Calculated properties

formula & symmetry & case & method & remark & result & measured \\
\hline
Eu3GaO & Pm-3m & -1.5% uniaxial strain along [111] & DFT-PBE & - & theoretical band gap Eg 0.0 eV & - \\
Sn5Ge3Pb2 & Cm, #8 & - & DFT-PBE & - & mean atomic volume 34 Å^3/atom & - \\
Tl2CO3 & C2/m, #12 & +3% isotropic strain within the (010) plane & DFT-PBEsol & - & mean atomic volume 18 Å^3/atom & - \\
InGaSe2 & R3m, #160 & - & DFT (LDA) & - & compression modulus 34 GPa & - \\
kesterite Cu2ZnSnSe4 & I-4, #82 & -0.75% [001] uniaxial strain & DFT-PBE & - & E_strain 0.184 meV/atom; stress along the uniaxial loading direction (positive for tension) -0.304 GPa & - \\
KCoNiIn9 & P-6m2 & +1.2% biaxial strain in the (10-10) plane & TPSS & doubtful: the k-mesh, or the interpolation on it, may be too coarse & density of states within about 0.4 eV of the Fermi energy 0.332 states/eV per atom & - \\
W3GeSi5 & Fmm2, #42 & -1% [001] uniaxial strain & DFT (r2SCAN) & - & E_strain 2.304 meV/atom; stress along the uniaxial loading direction (positive for tension) -5.400 GPa & - \\
AgBr & Cmcm, #63 & - & DFT (r2SCAN) & - & theoretical lowest direct band-gap energy E_dir 2.094 eV & AgBr (phase not stated): smallest direct gap = 4.44 eV (4.2 K, exciton peak plus binding energy, optical absorption) \\
Zr2CN & P4/mmm, #123 & +2.4% isotropic strain within the (001) plane & DFT-PBE & - & relative change in the (001) interplanar spacing -1.003 % & - \\
Pd2SiGe & P2_1, #4 & - & DFT-PBE & - & mean atomic volume 16 Å^3/atom & - \\
BaSrPb6 & Fm-3m, #225 & - & DFT-PBE & doubtful & density of states within about 0.2 eV of the Fermi energy 0.365 states/eV per atom & - \\
B1 BaS & - & - & vdW-DF-cx & - & heat of formation -2.4 eV atom⁻¹ & formation enthalpy = -111.2 kcal/mol (291 K) \\
Cd3MgTe4 & Cmmm, #65 & - & PBE+D3(BJ) & - & density of states within about 0.2 eV of the Fermi energy 0.341 states/eV per atom & - \\
GaSb & P63mc & on the lattice of InSb & DFT (r2SCAN) & - & lowest zone-center optical phonon frequency (negative if imaginary) 48.95 cm-1 & - \\
SnGeO4 & P321, #150 & 2 GPa & DFT-PBEsol & - & reciprocal of the direction-averaged inverse hole effective mass 1.150 m_0 & - \\
Li4AsH & I41/a & - & DFT-PBEsol & - & reciprocal of the direction-averaged inverse hole effective mass 0.982 m_0; Voigt–Reuss–Hill shear modulus 10.94 GPa; Young's modulus (Voigt–Reuss–Hill average) 29.12 GPa; C11 37.94 GPa; C12 22.76 GPa & - \\
Tl2MnVF7 & Imma & - & DFT (r2SCAN) & - & maximum local spin moment 4.630 μ_B & - \\
La2YScO6 & P3m1 & - & MACE-MPA-0+D3(BJ) (machine-learned potential) & - & lowest zone-center optical phonon frequency (negative if imaginary) 45.76 cm-1 & - \\
HfZrVO6 & P3m1, #156 & - & DFT-PBEsol & - & heat of formation -3.1 eV atom⁻¹ & - \\
Cd2HgBr3I3 & I-4m2, #119 & 1 GPa & PW91 & - & theoretical band gap Eg 0.0 eV & - \\
PbBrI & F-43m & at 4 GPa & GW (G0W0@PBE) & - & theoretical band gap Eg 2.9 eV & - \\
CsCl-type MnPd & - & - & DFT-PBE & - & magnetic moment per atom 0.0 μB/atom & - \\
CrTi3MoN5 & I4mm, #107 & - & AM05 & not the ground state & magnetic moment per atom 0.2 μB/atom & - \\
Mg3GeO4 & Cm, #8 & - & r2SCAN+rVV10 & - & theoretical band gap Eg 2.6 eV & - \\
TiGeO4 & Cmmm, #65 & +2% (100) biaxial strain, out-of-plane dimension fixed & GW (G0W0@PBEsol) & - & theoretical band gap Eg 2.6 eV & - \\
Sc2GaN3 & P-3m1, #164 & -0.5% isotropic strain within the (0001) plane & DFT-PBEsol & - & low-frequency dielectric constant 45 & - \\
InAs & - & - & SCAN & - & Vickers hardness (empirical model) 3.940 GPa; longitudinal wave speed cL in a polycrystal 4.082 km/s; transverse sound velocity vt of the polycrystalline aggregate 2.162 km/s; Debye temperature from elastic constants 236.3 K & microindentation hardness = 330 kgf/mm² (sphalerite), longitudinal speed of sound = 4.2 km/s, transverse speed of sound = 2.35 km/s, Debye temperature = 250 K \\
TaNb3Co8 & P3m1, #156 & FM ordering & DFT (LDA) & doubtful: it includes the strain energy of another functional's geometry & heat of formation -0.2 eV atom⁻¹ & - \\
Ga3AlN4 & Amm2, #38 & 1.5 GPa & DFT-PBEsol & - & cell length a 3.152 Å; b 6.302 Å; unit cell dimension c 8.904 Å; ρ_calc 5.486 g/cc; mean nearest-neighbour (NN) spacing 1.913 Å; average distance from the N site to its 4 nearest neighbors 1.929 Å & - \\
HfTiO4 & I-4m2, #119 & +2.4% isotropic strain within the (001) plane & GW (G0W0@PBE) & - & theoretical lowest direct band-gap energy E_dir 4.130 eV & - \\
K3TaNb2O9 & Cm, #8 & +2% isotropic strain within the (001) plane & DFT-PBE & doubtful & reciprocal of the direction-averaged inverse hole effective mass 1.617 m_0 & - \\
Ta3W4 & R3, #146 & applied [1-100]–[11-20] shear of +3% & EAM (force field) & - & E_strain 5.510 meV/atom; shear stress τ 3.580 GPa & - \\